First-principles data

Task: estimate the HSE06 ΔSCF on r2SCAN+rVV10 geometries result for an N atom (bonded to 2 C and Hf; one of 2 alike) of intact adsorbed Hf(NEtMe)4 on clean monoclinic HfO2(-111) surface (at a coverage of 0.76/nm²) (remark: not checked against measurements).
Answer: core-level N 1s binding-energy shift (relative to N bonded to 2 C and Hf in gaseous Hf(NEtMe)4) -0.58 eV

Task: estimate the r2SCAN+rVV10 result for a freestanding ZrO2 membrane with (100) faces and 7 cation layers, derived from the monoclinic P21/c polymorph (clean surface) (remark: not checked against measurements).
Answer: spacing between cation layers 1 and 2 (counted from the face with the higher vacuum level) 2.215 Å, spacing between cation layers 2 and 3 (counted from the face with the higher vacuum level) 2.809 Å, spacing between cation layers 3 and 4 (counted from the face with the higher vacuum level) 2.258 Å, spacing between cation layers 4 and 5 (counted from the face with the higher vacuum level) 2.802 Å, spacing between cation layers 5 and 6 (counted from the face with the higher vacuum level) 2.232 Å and spacing between cation layers 6 and 7 (counted from the face with the higher vacuum level) 2.755 Å

Q: What does harmonic transition-state theory on r2SCAN+rVV10//rev-vdW-DF2 give for the reaction Ru(tmm)* → Ru(CH2C(CH)CH2)* + H* on Al-terminated RuAl(100) (tmm: trimethylenemethane) (remark: the same calculation in rev-vdW-DF2 missed its lab check on barriers; the barrier may be too low, as DFT didn't follow the whole path)?
A: The log10 of the forward rate constant in s⁻¹ (200 °C) is -5.2, the log10 of the forward rate constant in s⁻¹ (300 °C) is -2.1, the log10 of the forward rate constant in s⁻¹ (400 °C) is 0.1 and the log10 of the backward rate constant in s⁻¹ (300 °C, per site at unit coverages) is 6.9.

Task: estimate the r2SCAN+rVV10//rev-vdW-DF2 result for CH3N(CH3)CH2CHNCH3 surface species on a CoSi2(111) slab with silicon termination (remark: the same calculation in rev-vdW-DF2 missed its lab check).
Answer: adsorption energy (negative if bound) -2.45 eV and formation energy (against CH4(g), NH3(g) and H2(g)) 4.32 eV

Q: What does optB88-vdW//rev-vdW-DF2 give for CH3CCH_ad on N-term. ε-TaN(10-11) (remark: the same calculation in rev-vdW-DF2 missed its lab check on binding energies)?
A: The harmonic free energy of adsorption at 10 Pa (200 °C) is -2.16 eV, the harmonic free energy of adsorption at 10 Pa (300 °C) is -1.89 eV and the harmonic free energy of adsorption at 10 Pa (400 °C) is -1.61 eV.

Q: What does r2SCAN meta-GGA give for a pair made of an arsenic substitutional on nitrogen and interstitial hydrogen (As_N–H_i) in gallium nitride GaN (charge -1, Cs symmetry, local vibrational mode: the 3rd highest of 3)?
A: The isotope shift of the harmonic wavenumber (D in place of the defect's H) is -315.2 cm-1 and the harmonic H/D wavenumber ratio (D in place of the defect's H) is 1.351.

Q: What does r2SCAN-D4//ωB97X-D3(BJ) give for gaseous InMe2(NHMe) (name: dimethyl(methylamido)indium) (remark: not checked against measurements)?
A: The vertical ionization energy is 7.79 eV, the adiabatic ionization energy is 7.16 eV, the adiabatic electron affinity is 0.34 eV and the anion vertical detachment energy is 0.98 eV.

Q: What does r2SCAN+rVV10 give for a free-standing wurtzite (P6_3mc) AlN(0001) slab with 4 cation layers ((2×2) surface cell, OH⁻ on the positive face and H⁺ on the negative face, 3 of each added per 33 Å²) (remark: not checked against measurements)?
A: The surface energy (mean of both faces, relative to the crystal and free H2O at 0 K) is -0.07 J/m² and the energy relative to the bulk wurtzite (P63mc) phase and free H2O at 0 K is -19.0 meV per cation.

Q: What does transition-state theory on r2SCAN+rVV10 give for the reaction [C2H5O]* + MoO2Cl2 → Cl* + [C2H5O]MoO2Cl at a full inhibitor layer of ethanol (bound by EtOH + OH* → C2H5O* + H2O; 3.4 per nm²), less one molecule per cell, on amorphous SiO2 with 4.1 OH/nm² (lateral cell area 1.45 nm², under 10 Pa of gas) (remark: not checked against measurements; one patch of a glass that a learned potential made; the slab has a lower form; with estimated vibrations)?
A: The log10 of the net rate per site in s⁻¹, ignoring competing reactions (250 °C) is -5.3, the log10 of the net rate per site in s⁻¹, ignoring competing reactions (400 °C) is -4.2 and the log10 of the net rate per site in s⁻¹, ignoring competing reactions (550 °C) is -3.5.

Task: estimate the PBE0-D3(BJ)/SMD//B3LYP-D4 result for the aqueous cleavage of the In-P bond of In(OH)2(H2O)-PH2 (a cluster model of InP) by water (3 further explicit waters, in pure water, hydrolysis) (remark: this method missed its lab check; rough, as its top isn't a saddle; the metal has fewer neighbors than in many solids, so may react far more easily than its film; the metal may hold too few waters; ωB97M-V's barriers on metals are below measured ones).
Answer: Gibbs energy barrier at 25 °C (largest rise from the reactants or any minimum reached first) 107.4 kJ/mol and log10 of the Eyring rate per bond in s⁻¹ (25 °C, in pure water) -6.0

Task: estimate the r2SCAN on r2SCAN+rVV10 geometries result for the reaction B-N + H2O → B-OH + H-N of one molecule with one B-N bond in amorphous SiBCN with 8% H (modelled as Si28B24N54C8H10) (at one 1.43 Å bond picked as typical, with the attacked B bonded to 3 N, and the leaving N to 3 B at angles of 111° and 123° to the bond) (remark: the same calculation in r2SCAN+rVV10 missed its lab check on reaction energies; the glass is a bond-switching model; this glass's gap and easiest reactions may be those of defects; the attacked bond doesn't fully break).
Answer: reaction energy (from the free gas and the empty glass, negative if favourable) 0.46 eV

Q: What does optB88-vdW//rev-vdW-DF2 give for the reaction Ti(CH3CH(CH2)CH3)Cl3* + H* → TiCl3* + CH3CH(CH3)CH3* on Al-terminated γ-TiAl(110) (remark: the same calculation in rev-vdW-DF2 missed its lab check; a much lower path may exist)?
A: The activation barrier from the separately adsorbed reactants is 1.30 eV.

Task: estimate the optB88-vdW//rev-vdW-DF2 result for the formation of CHCC* and an adsorbed hydrogen atom from CHCHC* on silicon-terminated C49-type TiSi2(021) (Miller indices for a < c < b) (remark: not checked against measurements).
Answer: reaction energy (each species adsorbed separately) 0.44 eV

Task: estimate the PBEsol on HSE06 geometries result for a Ge dangling bond (backed by two Si and one Ge) (charge -1; 1.0 Å into the Si0.5Ge0.5 from the interface; nearest its centre are Ge at 0.0 Å, Si at 2.4 Å and Si at 2.5 Å) in a stack of SiO2 on relaxed Si0.5Ge0.5(001) (remark: atoms' shifts narrowly missed their lab check; one small model of the interface; the alloy is an ordered stand-in).
Answer: initial-state Si 2p binding-energy shift caused by the defect (one atom 3.9 Å from the defect's centre) -0.35 eV, initial-state O 1s binding-energy shift caused by the defect (one atom 4.0 Å from the defect's centre) -0.29 eV, initial-state Ge 2p binding-energy shift caused by the defect (one atom 4.1 Å from the defect's centre) -0.31 eV and initial-state Si 2p binding-energy shift caused by the defect (mean over 2 atoms 4.1 Å from the defect's centre) -0.31 eV

Q: What does DFT-LDA give for Sc-substituted wurtzite GaN (33.3% of all cation sites) with neighboring c-plane cation layers filled one by one (relaxed lattice, Ga32Sc16N48 simulation cell) (remark: not checked against measurements)?
A: The longitudinal sound speed along c at open circuit is 7.58 km/s.

Task: estimate the optB88-vdW//rev-vdW-DF2 result for NH3 adsorbed on the MeCp-precovered Ir(111) surface (1.9 MeCp/nm²) (1.61 nm² of surface per periodic cell) (remark: the same calculation in rev-vdW-DF2 missed its lab check on clean surfaces).
Answer: adsorption energy (negative if bound) -0.80 eV